Within r2SCAN, ScGaAlN3 in Cmc21 is found to have an a-axis lattice constant of 3.261 Å, a unit-cell parameter b of 17.32 Å and a unit-cell parameter c of 5.047 Å.
Within PBEsol, Ga substituting for Ni (site 4 of 4) in Fe3CoNi4 in R3m (25% Ga) is found to have an a-axis lattice constant of 2.528 Å, a unit-cell parameter c of 48.34 Å, an average distance from the dopant site to its 12 nearest neighbors of 2.525 Å and a change in cell volume per atom of 5.774 %.
Within PBEsol, cubic MnSrBa2O6 in Fm-3m, No. 225 is found to have an a-axis lattice constant of 8.352 Å, a theoretical density of 5.850 g/cm^3, an average nearest-neighbor distance ⟨dNN⟩ of 2.107 Å and a ⟨dNN⟩ for O of 1.828 Å.
tetragonal AuPd2Cr in P4/mmm, No. 123 was studied in r2SCAN, where its a-axis lattice constant equals 4.002 Å, its unit-cell parameter c equals 3.855 Å, its theoretical density equals 12.42 g/cm^3, its average nearest-neighbor distance ⟨dNN⟩ equals 2.778 Å and its average distance from Au to its 12 nearest neighbors equals 2.795 Å.
Within r2SCAN, rhombohedral AgAuMgSr in R3m, No. 160 is found to have an a-axis lattice constant of 4.708 Å, a unit-cell parameter c of 15.88 Å, a theoretical density of 6.811 g/cm^3, an average nearest-neighbor distance ⟨dNN⟩ of 2.883 Å and a shortest nearest-neighbor distance of 2.759 Å.
Within r2SCAN, La3AgAl3Ge2 in P-62m is found to have an a-axis lattice constant of 7.365 Å, a unit-cell parameter c of 4.478 Å, a theoretical density of 5.927 g/cm^3, an average nearest-neighbor distance ⟨dNN⟩ of 2.910 Å and a shortest nearest-neighbor distance of 2.795 Å.
tetragonal GaAu5Sr in I-4m2, No. 119 was studied in r2SCAN, where its a-axis lattice constant equals 7.229 Å, its unit-cell parameter c equals 5.312 Å, its theoretical density equals 13.66 g/cm^3, its average nearest-neighbor distance ⟨dNN⟩ equals 2.811 Å and its shortest nearest-neighbor distance equals 2.656 Å.
Within PBEsol, a slab model of the (110) surface of In2AuPd (~12 Å thick) is found to have an a-axis lattice constant of 4.693 Å, a unit-cell parameter b of 6.638 Å, an average nearest-neighbor distance ⟨dNN⟩ of 2.809 Å and a height difference Δz between the highest and lowest atoms of 9.846 Å.